Computed values

Mg4Sc3Ag (P4/mmm), (110) surface, 4.9 Å film; HISS; work function Φ 3.66 eV